Relaxed structures from a DFT study of interstitial H at the Σ3 (111)[1-10] symmetric tilt grain boundary in diamond-cubic Si

They can include metastable forms and reference structures, such as a clean host or a free molecule. Learned potentials proposed many of the starting structures, and made any amorphous part.

A periodic cell (HSi180, charge +1), relaxed in r2SCAN:
181
Lattice="11.549 0 0 5.7745 10.0017 0 0 0 31.4711" pbc="T T T"
Si 3.866 1.015 1.175
Si 7.714 1.015 1.175
Si 11.565 1.016 1.175
Si 5.79 4.348 1.171
Si 9.64 4.349 1.175
Si 13.489 4.349 1.175
Si 7.716 7.684 1.171
Si 11.564 7.684 1.176
Si 15.413 7.684 1.171
Si 5.79 6.572 1.948
Si 3.866 3.238 1.958
Si 7.714 3.238 1.958
Si 11.565 3.238 1.96
Si 9.639 6.572 1.958
Si 13.49 6.572 1.958
Si 7.715 9.905 1.958
Si 11.565 9.906 1.962
Si 15.414 9.905 1.958
Si 3.868 3.238 4.311
Si 7.712 3.238 4.311
Si 11.565 3.237 4.313
Si 5.79 6.571 4.296
Si 9.638 6.573 4.311
Si 13.49 6.573 4.311
Si 7.716 9.903 4.311
Si 11.564 9.905 4.316
Si 15.413 9.903 4.311
Si 1.943 2.125 5.089
Si 5.79 2.126 5.098
Si 9.638 2.125 5.089
Si 3.87 5.463 5.085
Si 7.71 5.463 5.085
Si 11.565 5.462 5.089
Si 5.79 8.788 5.084
Si 9.64 8.794 5.098
Si 13.489 8.794 5.098
Si 1.948 2.121 7.443
Si 9.633 2.121 7.443
Si 3.881 5.468 7.438
Si 7.7 5.468 7.438
Si 11.565 5.467 7.444
Si 5.79 8.774 7.437
Si 5.79 2.126 7.454
Si 9.639 8.793 7.454
Si 13.49 8.793 7.454
Si 3.868 1.012 8.24
Si 7.712 1.012 8.24
Si 11.565 0.998 8.194
Si 5.79 4.346 8.245
Si 9.627 4.355 8.195
Si 13.503 4.355 8.195
Si 7.717 7.682 8.244
Si 11.565 7.685 8.24
Si 15.413 7.683 8.244
Si 11.565 0.944 10.547
Si 9.579 4.382 10.549
Si 13.55 4.382 10.55
Si 3.872 1.01 10.597
Si 7.71 1.01 10.596
Si 5.79 4.35 10.606
Si 7.712 7.679 10.605
Si 11.565 7.687 10.596
Si 15.418 7.679 10.605
Si 11.564 3.237 10.991
Si 3.872 3.223 11.397
Si 7.709 3.224 11.397
Si 5.791 6.569 11.402
Si 9.647 6.582 11.396
Si 13.483 6.581 11.396
Si 7.729 9.904 11.396
Si 11.565 9.903 11.397
Si 15.401 9.904 11.396
H 11.565 3.228 12.577
Si 3.872 3.247 13.755
Si 7.71 3.248 13.755
Si 5.791 6.569 13.757
Si 9.626 6.569 13.754
Si 13.504 6.569 13.754
Si 7.708 9.892 13.754
Si 11.565 9.903 13.752
Si 15.423 9.892 13.754
Si 11.566 3.235 14.159
Si 5.791 2.123 14.549
Si 9.642 8.792 14.548
Si 13.49 8.793 14.548
Si 2.004 2.088 14.606
Si 9.579 2.089 14.606
Si 3.871 5.46 14.56
Si 7.711 5.461 14.56
Si 11.565 5.528 14.602
Si 5.791 8.786 14.56
Si 5.791 2.123 16.928
Si 3.866 5.458 16.936
Si 7.715 5.458 16.936
Si 5.791 8.791 16.936
Si 9.642 8.791 16.927
Si 13.489 8.791 16.927
Si 1.957 2.114 16.978
Si 9.626 2.115 16.977
Si 11.565 5.472 16.975
Si 3.878 3.24 17.735
Si 7.704 3.24 17.735
Si 11.566 3.233 17.734
Si 5.791 6.569 17.725
Si 9.631 6.576 17.733
Si 13.5 6.576 17.733
Si 7.718 9.889 17.735
Si 11.565 9.903 17.717
Si 15.413 9.889 17.735
Si 3.87 3.237 20.087
Si 7.711 3.237 20.087
Si 11.565 3.236 20.089
Si 5.791 6.57 20.081
Si 9.638 6.573 20.086
Si 13.493 6.573 20.086
Si 7.717 9.899 20.087
Si 11.565 9.904 20.074
Si 15.414 9.9 20.087
Si 3.868 1.012 20.862
Si 7.713 1.012 20.862
Si 11.565 1.011 20.863
Si 9.638 4.349 20.863
Si 13.492 4.349 20.863
Si 5.791 4.35 20.87
Si 7.713 7.679 20.869
Si 11.565 7.683 20.861
Si 15.417 7.68 20.869
Si 3.866 1.014 23.217
Si 7.715 1.014 23.217
Si 11.565 1.014 23.218
Si 5.79 4.349 23.224
Si 9.64 4.348 23.218
Si 13.49 4.348 23.218
Si 7.715 7.681 23.223
Si 11.565 7.683 23.217
Si 15.416 7.682 23.223
Si 1.941 2.125 23.998
Si 5.79 2.125 24
Si 9.64 2.125 23.998
Si 3.865 5.459 24.003
Si 7.716 5.459 24.003
Si 11.565 5.46 23.998
Si 5.79 8.794 24.002
Si 9.64 8.794 24
Si 13.489 8.794 24
Si 1.941 2.126 26.353
Si 5.79 2.126 26.355
Si 9.64 2.126 26.353
Si 3.865 5.46 26.357
Si 7.716 5.46 26.357
Si 11.565 5.46 26.353
Si 5.79 8.795 26.356
Si 9.64 8.794 26.355
Si 13.489 8.794 26.355
Si 3.865 3.237 27.135
Si 7.715 3.237 27.135
Si 11.565 3.238 27.134
Si 5.79 6.572 27.135
Si 9.641 6.572 27.135
Si 13.489 6.572 27.135
Si 7.715 9.906 27.135
Si 11.565 9.906 27.135
Si 15.414 9.906 27.135
Si 3.865 3.237 29.488
Si 7.715 3.237 29.488
Si 11.565 3.238 29.487
Si 5.79 6.572 29.487
Si 9.641 6.572 29.488
Si 13.489 6.572 29.488
Si 7.715 9.907 29.487
Si 11.565 9.906 29.488
Si 15.414 9.907 29.488
Si 3.865 1.015 30.273
Si 7.715 1.015 30.273
Si 11.565 1.016 30.272
Si 5.79 4.348 30.269
Si 9.64 4.349 30.272
Si 13.489 4.349 30.272
Si 7.716 7.684 30.269
Si 11.565 7.684 30.273
Si 15.413 7.684 30.269

A periodic cell (HSi180, charge +1), relaxed in r2SCAN:
181
Lattice="11.549 0 0 5.7745 10.0017 0 0 0 31.4711" pbc="T T T"
Si 3.919 1.194 1.247
Si 7.768 1.194 1.247
Si 11.618 1.194 1.247
Si 5.843 4.528 1.247
Si 9.693 4.529 1.248
Si 13.543 4.528 1.247
Si 7.768 7.862 1.247
Si 11.618 7.862 1.247
Si 15.468 7.861 1.245
Si 1.994 0.083 2.033
Si 5.843 0.083 2.033
Si 9.693 0.081 2.03
Si 3.919 3.417 2.033
Si 7.768 3.417 2.032
Si 11.618 3.417 2.033
Si 5.843 6.75 2.032
Si 9.693 6.751 2.033
Si 13.543 6.751 2.032
Si 1.994 0.08 4.387
Si 5.843 0.08 4.387
Si 9.693 0.076 4.383
Si 3.918 3.414 4.387
Si 7.768 3.413 4.386
Si 11.618 3.414 4.387
Si 5.843 6.747 4.385
Si 9.693 6.748 4.387
Si 13.543 6.747 4.386
Si 1.994 2.302 5.169
Si 5.843 2.302 5.169
Si 9.693 2.298 5.162
Si 3.918 5.636 5.169
Si 7.768 5.636 5.167
Si 11.618 5.637 5.168
Si 5.844 8.969 5.167
Si 9.693 8.97 5.169
Si 13.542 8.969 5.168
Si 1.992 2.301 7.525
Si 5.844 2.301 7.525
Si 9.693 2.289 7.516
Si 3.918 5.634 7.525
Si 7.766 5.633 7.524
Si 11.62 5.634 7.524
Si 5.842 8.966 7.523
Si 9.693 8.97 7.526
Si 13.543 8.967 7.524
Si 3.918 1.191 8.307
Si 7.767 1.186 8.308
Si 11.618 1.185 8.306
Si 5.842 4.523 8.309
Si 9.694 4.511 8.287
Si 13.543 4.522 8.309
Si 7.768 7.856 8.306
Si 11.617 7.858 8.308
Si 15.467 7.856 8.309
Si 9.693 4.483 10.638
Si 3.918 1.198 10.663
Si 7.769 1.182 10.665
Si 11.615 1.179 10.663
Si 5.841 4.522 10.666
Si 13.544 4.521 10.666
Si 7.754 7.855 10.665
Si 11.631 7.857 10.668
Si 15.466 7.859 10.665
Si 2.001 0.079 11.442
Si 5.835 0.082 11.446
Si 7.761 3.404 11.45
Si 11.625 3.4 11.449
Si 9.693 6.72 11.377
Si 9.692 0.074 11.461
Si 3.918 3.416 11.458
Si 5.836 6.742 11.452
Si 13.548 6.742 11.453
Si 9.695 6.368 13.683
Si 1.939 0.118 13.794
Si 5.897 0.141 13.799
Si 9.689 0.072 13.817
Si 3.918 3.43 13.812
Si 7.774 3.393 13.805
Si 11.622 3.372 13.804
Si 5.833 6.758 13.804
Si 13.544 6.757 13.804
H 9.801 7.841 14.267
Si 2.002 2.319 14.624
Si 5.845 2.34 14.625
Si 9.693 2.291 14.622
Si 3.914 5.649 14.616
Si 7.71 5.595 14.629
Si 11.677 5.572 14.624
Si 5.835 8.968 14.63
Si 13.541 8.969 14.63
Si 9.695 9.341 14.744
Si 1.989 2.329 17.001
Si 5.849 2.331 17.002
Si 9.693 2.312 16.996
Si 11.616 5.648 16.997
Si 3.917 5.651 16.991
Si 7.768 5.65 17.001
Si 5.842 8.983 17.004
Si 13.541 8.983 17.003
Si 9.692 9.036 17.077
Si 1.968 0.118 17.817
Si 5.868 0.119 17.816
Si 9.692 0.093 17.791
Si 3.918 3.433 17.789
Si 7.777 3.43 17.792
Si 11.609 3.429 17.791
Si 5.84 6.761 17.786
Si 9.693 6.772 17.763
Si 13.543 6.76 17.785
Si 9.693 0.094 20.146
Si 3.918 3.432 20.144
Si 7.77 3.432 20.146
Si 11.616 3.431 20.146
Si 5.844 6.762 20.142
Si 9.694 6.774 20.129
Si 13.541 6.761 20.141
Si 1.986 0.104 20.165
Si 5.851 0.105 20.164
Si 3.918 1.212 20.933
Si 7.776 1.213 20.937
Si 11.609 1.212 20.937
Si 5.844 4.541 20.927
Si 9.694 4.55 20.92
Si 13.542 4.541 20.927
Si 7.766 7.876 20.924
Si 11.62 7.877 20.924
Si 15.467 7.872 20.924
Si 3.919 1.207 23.288
Si 7.771 1.208 23.291
Si 11.615 1.208 23.291
Si 5.844 4.539 23.284
Si 9.693 4.545 23.28
Si 13.542 4.539 23.284
Si 7.769 7.873 23.282
Si 11.617 7.873 23.282
Si 15.467 7.871 23.281
Si 1.993 2.317 24.069
Si 5.844 2.317 24.069
Si 9.693 2.323 24.07
Si 3.919 5.649 24.066
Si 7.768 5.651 24.066
Si 11.618 5.651 24.066
Si 5.843 8.983 24.064
Si 9.693 8.984 24.065
Si 13.543 8.984 24.064
Si 1.994 2.314 26.424
Si 5.844 2.314 26.424
Si 9.693 2.317 26.425
Si 3.919 5.647 26.422
Si 7.769 5.648 26.422
Si 11.618 5.648 26.422
Si 5.844 8.981 26.421
Si 9.693 8.981 26.422
Si 13.543 8.981 26.421
Si 1.994 0.09 27.203
Si 5.844 0.09 27.203
Si 9.693 0.091 27.202
Si 3.919 3.425 27.205
Si 7.768 3.426 27.206
Si 11.618 3.426 27.206
Si 5.843 6.758 27.203
Si 9.693 6.759 27.204
Si 13.543 6.758 27.203
Si 1.994 0.087 29.558
Si 5.844 0.087 29.558
Si 9.694 0.088 29.556
Si 3.919 3.421 29.558
Si 7.768 3.422 29.559
Si 11.618 3.422 29.559
Si 5.844 6.755 29.558
Si 9.693 6.755 29.558
Si 13.543 6.755 29.558
Si 3.919 1.198 30.343
Si 7.768 1.198 30.343
Si 11.618 1.198 30.343
Si 5.843 4.532 30.344
Si 9.693 4.533 30.344
Si 13.543 4.532 30.344
Si 7.769 7.866 30.343
Si 11.618 7.866 30.343
Si 15.468 7.866 30.341

A periodic cell (HSi180, charge +1), relaxed in r2SCAN:
181
Lattice="11.549 0 0 5.7745 10.0017 0 0 0 31.4711" pbc="T T T"
Si 3.869 1.097 1.199
Si 7.718 1.097 1.199
Si 11.568 1.098 1.201
Si 5.794 4.427 1.197
Si 9.644 4.432 1.201
Si 13.493 4.432 1.2
Si 7.718 7.765 1.2
Si 11.568 7.766 1.2
Si 15.418 7.765 1.2
Si 3.868 3.319 1.985
Si 7.719 3.319 1.985
Si 11.568 3.32 1.987
Si 5.794 6.648 1.979
Si 9.643 6.654 1.986
Si 13.493 6.654 1.986
Si 7.719 9.988 1.985
Si 11.568 9.988 1.986
Si 15.418 9.988 1.985
Si 3.869 3.316 4.339
Si 7.718 3.316 4.339
Si 11.568 3.32 4.342
Si 5.794 6.638 4.33
Si 9.643 6.653 4.34
Si 13.494 6.653 4.34
Si 7.72 9.985 4.339
Si 11.568 9.986 4.34
Si 15.416 9.985 4.339
Si 1.943 2.207 5.123
Si 5.794 2.206 5.124
Si 9.644 2.207 5.123
Si 3.867 5.537 5.123
Si 7.72 5.537 5.123
Si 11.568 5.543 5.122
Si 5.794 8.861 5.097
Si 9.644 8.875 5.123
Si 13.492 8.875 5.123
Si 5.793 8.829 7.447
Si 1.956 2.206 7.482
Si 5.793 2.209 7.48
Si 9.631 2.205 7.482
Si 3.868 5.532 7.48
Si 7.718 5.532 7.48
Si 11.568 5.551 7.479
Si 9.644 8.874 7.479
Si 13.492 8.874 7.479
Si 11.568 1.062 8.186
Si 3.874 1.093 8.268
Si 7.713 1.093 8.268
Si 5.793 4.427 8.274
Si 9.653 4.431 8.263
Si 13.483 4.432 8.263
Si 7.726 7.755 8.264
Si 11.568 7.77 8.272
Si 15.41 7.755 8.265
Si 11.568 0.731 10.496
Si 3.873 1.111 10.621
Si 7.713 1.111 10.621
Si 5.793 4.43 10.631
Si 9.588 4.491 10.618
Si 13.547 4.493 10.619
Si 7.715 7.745 10.622
Si 15.421 7.746 10.622
Si 11.568 7.788 10.628
H 11.577 2.231 10.993
Si 5.793 0.004 11.43
Si 3.873 3.323 11.439
Si 7.713 3.323 11.439
Si 5.793 6.648 11.433
Si 9.645 6.692 11.438
Si 13.492 6.694 11.438
Si 7.773 9.946 11.443
Si 15.363 9.948 11.444
Si 11.568 3.704 11.566
Si 5.793 0.003 13.784
Si 9.652 -0.001 13.796
Si 3.874 3.338 13.79
Si 7.712 3.338 13.79
Si 5.793 6.663 13.787
Si 9.635 6.677 13.793
Si 13.5 6.678 13.793
Si 7.709 10.001 13.796
Si 11.568 3.362 13.87
Si 1.957 2.224 14.58
Si 5.793 2.221 14.582
Si 9.63 2.225 14.58
Si 3.87 5.558 14.583
Si 7.717 5.559 14.583
Si 11.568 5.6 14.61
Si 5.793 8.881 14.583
Si 9.643 8.899 14.582
Si 13.493 8.9 14.582
Si 1.944 2.223 16.958
Si 5.793 2.224 16.956
Si 9.643 2.223 16.958
Si 3.868 5.557 16.958
Si 7.718 5.557 16.958
Si 11.568 5.569 16.98
Si 5.793 8.889 16.959
Si 9.643 8.894 16.957
Si 13.493 8.894 16.958
Si 1.942 0 17.744
Si 5.793 0.002 17.744
Si 9.644 0.001 17.744
Si 3.869 3.335 17.743
Si 7.717 3.335 17.743
Si 11.568 3.336 17.743
Si 5.793 6.667 17.745
Si 9.637 6.674 17.75
Si 13.498 6.674 17.75
Si 1.944 -0.001 20.099
Si 9.644 -0.001 20.099
Si 3.868 3.332 20.098
Si 7.719 3.332 20.098
Si 11.568 3.333 20.098
Si 5.794 6.666 20.099
Si 9.641 6.668 20.104
Si 13.495 6.668 20.104
Si 11.568 10.001 20.099
Si 3.869 1.109 20.881
Si 7.718 1.11 20.881
Si 11.568 1.11 20.881
Si 5.793 4.443 20.88
Si 9.643 4.444 20.88
Si 13.493 4.444 20.88
Si 7.717 7.779 20.883
Si 11.568 7.778 20.882
Si 15.419 7.779 20.883
Si 3.869 1.107 23.237
Si 7.719 1.107 23.237
Si 11.568 1.107 23.237
Si 5.794 4.441 23.236
Si 9.643 4.441 23.237
Si 13.493 4.441 23.237
Si 7.718 7.775 23.239
Si 11.568 7.775 23.238
Si 15.419 7.775 23.239
Si 1.944 2.218 24.019
Si 5.794 2.218 24.019
Si 9.643 2.218 24.019
Si 3.869 5.552 24.019
Si 7.718 5.552 24.019
Si 11.568 5.552 24.019
Si 5.794 8.887 24.021
Si 9.643 8.886 24.02
Si 13.493 8.886 24.02
Si 1.944 2.215 26.375
Si 5.794 2.215 26.375
Si 9.644 2.215 26.375
Si 3.869 5.549 26.375
Si 7.719 5.549 26.375
Si 11.568 5.549 26.375
Si 5.794 8.883 26.376
Si 9.643 8.883 26.375
Si 13.493 8.883 26.375
Si 3.869 3.326 27.156
Si 7.719 3.326 27.156
Si 11.568 3.326 27.157
Si 5.794 6.66 27.157
Si 9.643 6.66 27.157
Si 13.493 6.66 27.157
Si 7.719 9.994 27.157
Si 11.568 9.994 27.157
Si 15.418 9.994 27.157
Si 3.868 3.323 29.51
Si 7.72 3.323 29.51
Si 11.569 3.324 29.511
Si 5.794 6.657 29.511
Si 9.644 6.657 29.511
Si 13.493 6.657 29.511
Si 7.719 9.991 29.511
Si 11.568 9.991 29.511
Si 15.418 9.991 29.511
Si 3.869 1.1 30.296
Si 7.719 1.1 30.296
Si 11.568 1.101 30.297
Si 5.794 4.433 30.294
Si 9.644 4.434 30.297
Si 13.493 4.434 30.296
Si 7.719 7.768 30.296
Si 11.568 7.768 30.297
Si 15.418 7.768 30.296

A periodic cell (HSi180, charge +1), relaxed in r2SCAN:
181
Lattice="11.549 0 0 5.7745 10.0017 0 0 0 31.4711" pbc="T T T"
Si 3.821 1.104 1.199
Si 7.67 1.104 1.199
Si 11.52 1.105 1.198
Si 5.745 4.439 1.197
Si 9.591 4.44 1.195
Si 13.444 4.438 1.198
Si 7.67 7.772 1.198
Si 11.52 7.772 1.199
Si 15.37 7.772 1.199
Si 3.821 3.327 1.983
Si 7.669 3.327 1.983
Si 11.515 3.33 1.977
Si 5.745 6.661 1.984
Si 9.594 6.662 1.983
Si 13.445 6.661 1.984
Si 7.67 9.994 1.983
Si 11.52 9.995 1.985
Si 15.37 9.995 1.984
Si 3.819 3.329 4.337
Si 7.667 3.329 4.337
Si 11.507 3.334 4.329
Si 5.744 6.661 4.339
Si 9.592 6.662 4.338
Si 13.443 6.661 4.338
Si 7.667 9.995 4.337
Si 11.52 9.995 4.34
Si 15.369 9.996 4.338
Si 1.882 2.223 5.096
Si 5.744 2.216 5.121
Si 9.589 2.217 5.121
Si 3.819 5.551 5.122
Si 7.668 5.551 5.122
Si 11.516 5.554 5.121
Si 5.743 8.884 5.122
Si 9.594 8.885 5.121
Si 13.445 8.883 5.12
Si 1.855 2.239 7.446
Si 5.748 2.228 7.48
Si 9.586 2.221 7.478
Si 7.67 5.549 7.478
Si 3.819 5.552 7.478
Si 11.511 5.555 7.478
Si 5.742 8.883 7.478
Si 9.586 8.875 7.48
Si 13.452 8.879 7.477
Si 3.79 1.122 8.185
Si 7.665 1.096 8.261
Si 11.507 1.103 8.263
Si 5.744 4.445 8.266
Si 9.591 4.44 8.272
Si 13.439 4.45 8.263
Si 7.663 7.77 8.266
Si 11.525 7.78 8.261
Si 15.373 7.77 8.271
Si 3.502 1.288 10.495
Si 7.748 1.122 10.616
Si 11.502 1.117 10.62
Si 5.76 4.436 10.619
Si 9.593 4.439 10.629
Si 13.426 4.445 10.621
Si 11.545 7.694 10.617
Si 7.679 7.761 10.619
Si 15.389 7.761 10.626
H 4.794 0.53 10.997
Si 7.675 3.33 11.438
Si 11.514 3.33 11.431
Si 3.812 3.394 11.442
Si 13.479 6.642 11.436
Si 5.761 6.652 11.428
Si 9.595 6.656 11.437
Si 7.605 9.969 11.441
Si 15.401 9.975 11.436
Si 11.852 9.802 11.563
Si 3.826 3.313 13.795
Si 7.688 3.323 13.789
Si 11.527 3.323 13.785
Si 9.607 6.647 13.789
Si 13.461 6.643 13.791
Si 5.76 6.652 13.783
Si 7.685 9.997 13.794
Si 15.393 9.99 13.791
Si 11.556 9.974 13.868
Si 1.899 2.213 14.582
Si 5.765 2.219 14.578
Si 9.608 2.209 14.581
Si 3.84 5.538 14.58
Si 7.681 5.543 14.58
Si 11.533 5.541 14.581
Si 5.764 8.872 14.58
Si 9.601 8.864 14.578
Si 13.493 8.855 14.608
Si 1.906 2.21 16.957
Si 5.757 2.209 16.956
Si 9.607 2.209 16.956
Si 3.835 5.54 16.956
Si 7.682 5.542 16.955
Si 11.531 5.543 16.956
Si 5.76 8.875 16.956
Si 9.606 8.876 16.956
Si 13.466 8.871 16.978
Si 3.831 3.319 17.742
Si 7.682 3.32 17.742
Si 11.53 3.321 17.743
Si 13.458 6.646 17.748
Si 5.758 6.653 17.743
Si 9.606 6.653 17.741
Si 7.682 9.989 17.742
Si 11.533 9.987 17.741
Si 15.389 9.99 17.748
Si 3.831 3.32 20.097
Si 7.68 3.321 20.097
Si 11.53 3.321 20.098
Si 5.756 6.655 20.097
Si 9.605 6.655 20.097
Si 13.456 6.652 20.102
Si 7.681 9.989 20.097
Si 11.53 9.989 20.097
Si 15.382 9.989 20.102
Si 3.831 1.098 20.879
Si 7.68 1.099 20.878
Si 11.532 1.099 20.881
Si 5.755 4.432 20.879
Si 9.604 4.433 20.878
Si 13.454 4.43 20.881
Si 7.68 7.766 20.879
Si 11.53 7.766 20.878
Si 15.38 7.766 20.88
Si 3.829 1.099 23.235
Si 7.678 1.1 23.235
Si 11.529 1.1 23.237
Si 5.753 4.434 23.235
Si 9.602 4.434 23.235
Si 13.453 4.433 23.237
Si 7.678 7.768 23.235
Si 11.528 7.768 23.235
Si 15.378 7.767 23.236
Si 1.904 2.211 24.019
Si 5.753 2.211 24.017
Si 9.602 2.211 24.017
Si 3.828 5.545 24.018
Si 7.677 5.545 24.017
Si 11.527 5.545 24.017
Si 5.753 8.879 24.018
Si 9.602 8.879 24.017
Si 13.452 8.879 24.017
Si 1.901 2.212 26.375
Si 5.75 2.212 26.373
Si 9.6 2.212 26.373
Si 3.826 5.546 26.374
Si 7.675 5.546 26.373
Si 11.525 5.546 26.373
Si 5.751 8.88 26.374
Si 9.6 8.88 26.373
Si 13.45 8.88 26.373
Si 3.826 3.324 27.155
Si 7.675 3.324 27.154
Si 11.525 3.324 27.155
Si 5.75 6.658 27.155
Si 9.6 6.658 27.154
Si 13.45 6.658 27.155
Si 7.675 9.992 27.155
Si 11.525 9.992 27.155
Si 15.374 9.992 27.155
Si 3.823 3.325 29.509
Si 7.672 3.325 29.508
Si 11.522 3.325 29.509
Si 5.748 6.659 29.509
Si 9.598 6.66 29.508
Si 13.448 6.659 29.509
Si 7.673 9.993 29.509
Si 11.523 9.993 29.509
Si 15.372 9.993 29.509
Si 3.823 1.103 30.295
Si 7.673 1.103 30.295
Si 11.522 1.103 30.294
Si 5.748 4.437 30.294
Si 9.596 4.438 30.292
Si 13.447 4.437 30.294
Si 7.673 7.771 30.294
Si 11.523 7.771 30.295
Si 15.372 7.771 30.295

A periodic cell (HSi180, charge +1), relaxed in r2SCAN:
181
Lattice="11.549 0 0 5.7745 10.0017 0 0 0 31.4711" pbc="T T T"
Si 3.852 1.106 1.187
Si 7.702 1.105 1.186
Si 11.551 1.105 1.186
Si 5.777 4.439 1.187
Si 9.627 4.435 1.183
Si 13.476 4.439 1.187
Si 7.702 7.773 1.187
Si 11.552 7.772 1.186
Si 15.401 7.773 1.187
Si 3.852 3.328 1.973
Si 7.701 3.326 1.971
Si 11.552 3.326 1.971
Si 5.777 6.662 1.972
Si 9.627 6.656 1.965
Si 13.477 6.662 1.972
Si 7.702 9.996 1.971
Si 11.552 9.996 1.971
Si 15.401 9.995 1.972
Si 3.853 3.328 4.328
Si 7.703 3.324 4.325
Si 11.552 3.324 4.326
Si 9.627 6.647 4.317
Si 5.778 6.66 4.326
Si 13.476 6.66 4.326
Si 7.701 9.993 4.325
Si 11.553 9.993 4.325
Si 15.402 9.994 4.327
Si 1.929 2.215 5.109
Si 5.777 2.215 5.109
Si 9.627 2.214 5.11
Si 7.7 5.545 5.109
Si 11.554 5.545 5.109
Si 3.853 5.551 5.109
Si 5.777 8.882 5.11
Si 9.627 8.869 5.085
Si 13.477 8.882 5.11
Si 9.627 8.838 7.434
Si 1.916 2.214 7.468
Si 5.79 2.213 7.468
Si 9.627 2.217 7.466
Si 7.702 5.54 7.466
Si 11.552 5.541 7.466
Si 3.853 5.559 7.465
Si 5.776 8.882 7.466
Si 13.478 8.882 7.466
Si 3.853 1.071 8.173
Si 5.768 4.439 8.248
Si 13.487 4.44 8.249
Si 7.708 1.101 8.254
Si 11.547 1.101 8.254
Si 9.627 4.435 8.26
Si 7.695 7.762 8.251
Si 11.56 7.763 8.251
Si 15.402 7.777 8.259
Si 3.853 0.738 10.483
Si 7.708 1.119 10.607
Si 11.548 1.119 10.607
Si 9.628 4.437 10.617
Si 5.832 4.497 10.604
Si 13.422 4.501 10.605
Si 7.704 7.75 10.608
Si 11.549 7.754 10.609
Si 15.402 7.796 10.614
H 3.834 2.233 10.993
Si 9.628 0.012 11.416
Si 7.708 3.33 11.426
Si 11.548 3.331 11.426
Si 5.775 6.698 11.424
Si 9.627 6.655 11.419
Si 13.478 6.702 11.424
Si 7.648 9.951 11.429
Si 11.607 9.956 11.43
Si 3.853 3.712 11.551
Si 1.938 0.007 13.782
Si 5.768 0.007 13.783
Si 9.627 0.011 13.771
Si 7.708 3.346 13.777
Si 11.546 3.346 13.777
Si 5.785 6.685 13.779
Si 9.627 6.671 13.773
Si 13.469 6.686 13.78
Si 3.853 3.371 13.856
Si 1.915 2.233 14.566
Si 5.791 2.233 14.566
Si 9.627 2.229 14.568
Si 3.853 5.608 14.597
Si 7.704 5.566 14.569
Si 11.551 5.566 14.569
Si 5.778 8.908 14.568
Si 9.627 8.889 14.57
Si 13.477 8.908 14.568
Si 1.927 2.231 16.944
Si 5.778 2.231 16.944
Si 9.627 2.232 16.943
Si 7.702 5.565 16.944
Si 11.552 5.565 16.944
Si 5.778 8.902 16.944
Si 9.627 8.897 16.945
Si 13.476 8.902 16.944
Si 3.853 5.577 16.967
Si 1.929 0.008 17.73
Si 5.776 0.009 17.73
Si 9.627 0.01 17.731
Si 3.852 3.344 17.729
Si 7.703 3.343 17.73
Si 11.551 3.343 17.729
Si 5.783 6.682 17.736
Si 9.627 6.675 17.731
Si 13.471 6.682 17.737
Si 1.928 0.007 20.085
Si 5.777 0.007 20.085
Si 9.627 0.007 20.085
Si 3.852 3.341 20.085
Si 7.702 3.34 20.085
Si 11.552 3.34 20.084
Si 5.779 6.676 20.09
Si 9.627 6.674 20.086
Si 13.475 6.676 20.09
Si 3.852 1.118 20.867
Si 7.702 1.117 20.867
Si 11.552 1.118 20.867
Si 5.777 4.452 20.866
Si 9.627 4.451 20.866
Si 13.476 4.452 20.866
Si 7.704 7.787 20.869
Si 11.55 7.787 20.869
Si 15.401 7.786 20.868
Si 3.852 1.115 23.223
Si 7.702 1.115 23.223
Si 11.552 1.115 23.223
Si 5.777 4.449 23.223
Si 9.627 4.449 23.223
Si 13.476 4.449 23.223
Si 7.703 7.783 23.225
Si 11.551 7.783 23.225
Si 15.401 7.783 23.224
Si 1.927 2.226 24.005
Si 5.777 2.226 24.005
Si 9.627 2.226 24.005
Si 3.852 5.56 24.005
Si 7.702 5.56 24.005
Si 11.551 5.56 24.005
Si 5.777 8.894 24.006
Si 9.627 8.895 24.007
Si 13.476 8.894 24.006
Si 1.927 2.223 26.361
Si 5.777 2.223 26.361
Si 9.627 2.223 26.361
Si 3.852 5.557 26.361
Si 7.702 5.557 26.361
Si 11.551 5.557 26.361
Si 5.777 8.891 26.362
Si 9.627 8.891 26.363
Si 13.476 8.891 26.362
Si 1.927 0 27.143
Si 5.777 0 27.143
Si 9.627 0 27.143
Si 3.852 3.334 27.143
Si 7.701 3.334 27.142
Si 11.552 3.334 27.142
Si 5.777 6.668 27.143
Si 9.626 6.668 27.143
Si 13.476 6.668 27.143
Si 3.852 3.331 29.497
Si 7.701 3.331 29.496
Si 11.552 3.331 29.496
Si 5.777 6.665 29.497
Si 9.627 6.665 29.497
Si 13.477 6.665 29.497
Si 7.702 9.999 29.497
Si 11.551 9.999 29.497
Si 15.401 9.999 29.497
Si 3.852 1.109 30.283
Si 7.702 1.108 30.282
Si 11.551 1.108 30.282
Si 5.777 4.442 30.283
Si 9.627 4.44 30.28
Si 13.476 4.442 30.283
Si 7.702 7.776 30.282
Si 11.551 7.776 30.282
Si 15.401 7.776 30.283
